V4O9 (Pnma), +1.5% uniaxial strain along [010] / MACE-MPA-0 (machine-learned potential) / elastic strain energy 0.948 meV per atom / tension-positive uniaxial stress 1.565 GPa
Ba<sub>4</sub>PTe<sub>2</sub>Br (I4/mmm, #139) / DFT-HSE06 / bulk modulus 29 GPa
RuY (R-3m, #166) / r2SCAN+D3(BJ)-ATM / DOS near E<sub>F</sub> (about ±0.2 eV) 0.699 states/eV per atom / Fermi-surface average of v<sub>F</sub> 5.586 10⁵ m/s / total energy with respect to the CsCl structure type 375.9 meV per atom
AuCuNiSr (Pm, #6), -0.5% biaxial strain in the (100) plane / DFT-r2SCAN / DOS near E<sub>F</sub> (about ±0.2 eV) 0.457 states/eV per atom / elastic strain energy 0.397 meV per atom / mean in-plane stress σ<sub>∥</sub> (positive = tensile) -0.549 GPa